Compound & Case & Functional & Remark & Result \\
\hline
unsupported ($\bar{1}$01) nanosheet comprising 8 cationic layers of m-ZrO$_2$ (P21/c) & 1 × (O → 2 F) per face per cell, cell area 35 Å² & one-shot HSE06 on r2SCAN+rVV10 orbitals and geometries & not checked against measurements & γ$_{surf}$ (mean of both faces, relative to the crystal and free HF and H2O at 0 K) 0.14 J/m^2; E − E$_{ref}$ (ref.: bulk monoclinic P21/c with isolated HF and H$_2$O at 0 K) 37.5 meV per cation; reaction energy ΔE$_r$ of the pristine film with HF, releasing H$_2$O, per O replaced by 2 F (negative if favourable) -2.719 eV; ΔIP vs. bare film (bulk VBM reference, mean of both surfaces) 1.93 eV \\
unsupported (010) nanosheet comprising 5 cationic layers of m-HfO$_2$ (P21/c) & without adsorbed species & r2SCAN+rVV10 & not checked against measurements; it may have no barrier to the lower form; only metastable & γ$_{surf}$ (mean of both faces) 2.17 J/m^2; energy with respect to the bulk monoclinic (P21/c) phase 712.4 meV per cation; E − E$_{min}$ (E$_{min}$: lowest energy found for this film) 122 meV per cation; unsigned vacuum potential jump ΔV$_{vac}$ between opposite faces 0.07 eV \\
a free-standing (001) film of 6 cation layers cut from tetragonal (P42/nmc) Hf0.5Zr0.5O2 & indexed on a 3.6 × 3.6 × 5.2 Å cell, Hf and Zr in alternate planes, with 1 × (O added as a peroxide) on each face per 26 Å² cell & r2SCAN+rVV10 & not checked against measurements & γ$_{surf}$ (mean of both faces, relative to the crystal and free O2 at 0 K) 1.66 J/m^2; energy with respect to the bulk monoclinic (P21/c) phase and isolated O$_2$ at 0 K 536.6 meV per cation; E(parent bulk) − E(monoclinic P21/c bulk) 94.5 meV per cation; ΔE per O added as peroxide (from bare film + O$_2$, ΔE < 0 favourable) -0.072 eV; unsigned vacuum potential jump ΔV$_{vac}$ between opposite faces 0.00 eV; ΔIP vs. bare film (bulk VBM reference, mean of both surfaces) -0.02 eV \\